Computed values

crystal	symmetry	functional	result
Cs₃O₁₈Rb₂Ti₈	#6	r2SCAN	E_form -2.98 eV/atom
Al₁₅AuO₄₀Ti₈(101)	#6	r2SCAN	surface energy 0.80 J/m^2